Simulation summary

## BiIn2Mg (P4/mmm, No. 123), Tl-on-In substitution, 1/16 substitution
DFT (PBEsol) results
density of states within about 0.4 eV of the Fermi level: 0.426 states/eV per atom